We ran PBEsol + Landauer transport on the Mg impurity in a Σ5(001) twist boundary of FCC Cu (on Cu sites, solute coverage 1.56 atoms/nm²) (remark: the same calculation in r2SCAN missed its lab check on pure metals' clean boundaries; may not be converged) and found that its ΔγGB (specific resistance change from the clean GB) is 0.011 fΩ m², its ASR (area-specific resistance) is 0.171 fΩ m², its average probability of electron reflection is 16.0 % and its G/A (Landauer) is 0.9328 ×10¹⁵ S/m².

We ran PBEsol + Landauer transport on bcc Mo bicrystal containing interstitial C at an asymmetric Σ75 boundary, (3 -4 0)∥(2 -11 10), misoriented by 52.2° (stability rank 87 (of 140 sites, from the most stable down) by ML interatomic potential, 0.67 solute atoms per nm² of area) (remark: the same calculation in r2SCAN missed its lab check on pure metals' clean boundaries) and found that its ΔγGB (specific resistance change from the clean GB) is 0.035 fΩ m², its ASR (area-specific resistance) is 0.941 fΩ m², its average electron reflection coefficient, incident from the (3 -4 0) grain is 53.7 %, its average electron reflection coefficient, incident from the (2 -11 10) grain is 53.0 % and its G/A (Landauer) is 0.5669 ×10¹⁵ S/m².

We ran LAK + Landauer transport on interstitial O solute atom at the Σ27 asymmetric grain boundary of bcc W, (1 -4 1)/(-11 -4 5), 35.4° (stability rank 12 (of 88 sites, from the most stable down) by ML interatomic potential, 0.78 solute atoms per nm² of area) (remark: the same calculation in r2SCAN missed its lab check on pure metals' clean boundaries) and found that its ΔγGB (specific resistance change from the clean GB) is -0.060 fΩ m², its ASR (area-specific resistance) is 1.60 fΩ m², its average electron reflection coefficient, incident from the (1 -4 1) grain is 55.3 %, its average electron reflection coefficient, incident from the (-11 -4 5) grain is 53.6 % and its G/A (Landauer) is 0.3412 ×10¹⁵ S/m².

When B occupying an interstitial site at the CsCl-type NiAl Σ5 (210)/[001] symmetric tilt grain boundary (boundary loaded with 2.73 solute atoms per nm²) is calculated with PBEsol + Landauer transport (remark: the same calculation in r2SCAN missed its lab check on pure metals' clean boundaries; may not be converged), the ΔγGB (specific resistance change from the clean GB) is 0.077 fΩ m², the ASR (area-specific resistance) is 0.860 fΩ m², the average probability of electron reflection is 46.8 % and the G/A (Landauer) is 0.5446 ×10¹⁵ S/m².

We ran PBEsol + Landauer transport on Al substituting for Ru at the Σ3 (112)[1-10] symmetric tilt grain boundary in CsCl-type RuAl (boundary loaded with 4.59 solute atoms per nm²) (remark: the same calculation in r2SCAN missed its lab check on pure metals' clean boundaries; the solute changed the boundary's structure; may not be converged) and found that its ΔγGB (specific resistance change from the clean GB) is 1.3 fΩ m², its ASR (area-specific resistance) is 1.92 fΩ m², its average probability of electron reflection is 72.4 % and its G/A (Landauer) is 0.3773 ×10¹⁵ S/m².

We ran r²SCAN + Landauer transport on the C54 TiSi2 (011) twin boundary with P substituting for Si (0.88 nm⁻² solute, setting a < b < c) (remark: this method missed its lab check on pure metals' clean boundaries; the solute hardly binds there; the solute's site lies off the boundary plane; may not be converged) and found that its ΔγGB (specific resistance change from the clean GB) is 0.022 fΩ m², its ASR (area-specific resistance) is 0.849 fΩ m², its average probability of electron reflection is 34.2 % and its G/A (Landauer) is 0.4027 ×10¹⁵ S/m².

When the P impurity in a Σ3 [1-10](112) symmetric tilt boundary of FCC Ir (at interstitial sites, 2.76 atoms nm⁻² of solute) is calculated with LAK + Landauer transport (remark: the same calculation in r2SCAN missed its lab check on pure metals' clean boundaries; may not be converged), the ΔγGB (specific resistance change from the clean GB) is -0.121 fΩ m², the ASR (area-specific resistance) is 0.482 fΩ m², the average probability of electron reflection is 48.7 % and the G/A (Landauer) is 1.009 ×10¹⁵ S/m².

When N at the asymmetric 104° grain boundary (2 -3 5)/(-1 0 -1) in MnP-type NiSi (lowest-energy decoration found, 3.16 solute atoms per nm²) is calculated with LAK + Landauer transport (remark: the same calculation in r2SCAN missed its lab check on pure metals' clean boundaries; the solute changed the boundary's structure; a lower structure may exist; may depend on the cell's size; may not be converged), the ΔγGB (specific resistance change from the clean GB) is 0.46 fΩ m², the ASR (area-specific resistance) is 2.47 fΩ m², the average electron reflection coefficient, incident from the (2 -3 5) grain is 58.1 %, the average electron reflection coefficient, incident from the (-1 0 -1) grain is 61.0 % and the G/A (Landauer) is 0.2409 ×10¹⁵ S/m².

When interstitial O at the asymmetric 22° grain boundary (10 -9 -1 7)/(5 -11 6 7) in hcp Ru (site ranked 114 of 136 from the most stable by a learned potential, 0.84 solute atoms per nm²) is calculated with PBEsol + Landauer transport (remark: the same calculation in r2SCAN missed its lab check on pure metals' clean boundaries), the ΔγGB (specific resistance change from the clean GB) is 0.070 fΩ m², the ASR (area-specific resistance) is 0.738 fΩ m², the average electron reflection coefficient, incident from the (10 -9 -1 7) grain is 53.3 %, the average electron reflection coefficient, incident from the (5 -11 6 7) grain is 54.4 % and the G/A (Landauer) is 0.7296 ×10¹⁵ S/m².

When the O impurity in a Σ5(001) twist boundary of FCC Rh (on Rh sites, solute coverage 1.38 atoms/nm²) is calculated with r²SCAN + Landauer transport (remark: this method missed its lab check on pure metals' clean boundaries; the solute changed the boundary's structure; may not be converged), the ΔγGB (specific resistance change from the clean GB) is 0.045 fΩ m², the ASR (area-specific resistance) is 0.444 fΩ m², the average probability of electron reflection is 51.4 % and the G/A (Landauer) is 1.158 ×10¹⁵ S/m².

When S substituting for Al at the (211) twin boundary in θ-CuAl2 (boundary loaded with 2.71 solute atoms per nm²) is calculated with LAK + Landauer transport (remark: the same calculation in r2SCAN missed its lab check on pure metals' clean boundaries; may include another fault beside the boundary; may not be converged), the ΔγGB (specific resistance change from the clean GB) is 0.3 fΩ m², the ASR (area-specific resistance) is 1.25 fΩ m², the average probability of electron reflection is 53.8 % and the G/A (Landauer) is 0.4310 ×10¹⁵ S/m².